Calculated properties

HSE06 gives BaNiRuGe2 (I-4m2) an electronic DOS in a window of about ±0.4 eV centered on the Fermi energy of 0.249 states/eV per atom. rev-vdW-DF2 gives a freestanding sheet of Ta2CSeTe (P3m1) (1 layer) (remark: doubtful) an E_vac − E_F of 5.16 eV. PET-MAD-S 1.6+D3(BJ) (machine-learned potential) gives Rb3AuI2 (I4/mmm) (remark: without LO-TO splitting) a top zone-centre optical mode of 93 1/cm. N12 predicts that Cr substituting for Ti (site 4 of 5) in Hf2ZrTi5N8 (R3m) (20% Cr) has an electronic DOS in a window of about ±0.4 eV centered on the Fermi energy of 0.382 states/eV per atom, an electron spin polarization in an energy window around E_F of -6.27 %, a total magnetic moment per cell of 1.761 μB and a largest local magnetic moment (spin contribution) of 1.922 μB. RS-DDH predicts that a neutral Sr_Ba center (site 1 of 2) in Ba2SrPbSe4 (P2/m) (32-atom cell) has a theoretical max. energy gap near E_F of 3.113 eV and a theoretical highest occupied to lowest unoccupied eigenvalue gap of 3.113 eV. MS-B86bl gives La4Pd3PtP2As2O4 (Fmm2) an electronic DOS in a window of about ±0.4 eV centered on the Fermi energy of 0.376 states/eV per atom. r²SCAN gives a neutral Nb_Ta center in ordered Ta0.5Nb0.5Al (P4/mmm) (32-atom cell) an average outward relaxation of the first-neighbor shell around the defect of 0.005 angstrom and a maximum host-atom displacement of 0.008 angstrom. HSE12s predicts that a Ti_Nb center in NbVMo6 (P4/mmm) (1 in 4) has an electronic DOS in a window of about ±0.4 eV centered on the Fermi energy of 0.446 states/eV per atom. PBEsol+U+SOC gives MnPt2Se6 (C2/m) a largest local magnetic moment (spin contribution) of 3.904 μB and a maximum absolute local orbital moment of 0.014 μB. MEAM (force field) predicts that the TiPd7(100) surface (I4/mmm) (7.7 Å film) has a specific surface energy of 2.06 J/m². r²SCAN predicts that the RbLi2InCl6(11-20) surface (R-3) (9.6 Å film) has a specific surface energy of 0.23 J/m². GGA-PBEsol gives a neutral V_Li center in RbLiCrO4 (P31c) (42-atom cell, from the pure elements) an E_form of 5.36 eV. r2SCAN+D3(BJ) gives a freestanding sheet of InGa2Te3 (C2/m) (1 layer) a heat of formation of -0.35 eV atom⁻¹. WC gives the PtCu2Al(110) surface (F-43m) (6.3 Å film) (remark: doubtful) an electronic DOS in a window of about ±0.2 eV centered on the Fermi energy of 0.432 states/eV per atom. LDA predicts that a Sb_Mg center in ordered Mg0.4Cd0.6S0.2Te0.8 (Cm) (1 in 6) has a total magnetic moment per cell of 0.981 μB and a largest local magnetic moment (spin contribution) of 0.242 μB. PBEsol+DMFT predicts that a (100) film of MnAl (about 8 Å thick (on the ordered crystal's own axes)) has a largest local d moment surviving at long times in the paramagnet of 2.815 μB and a maximum instantaneous local moment of a d shell of 3.147 μB.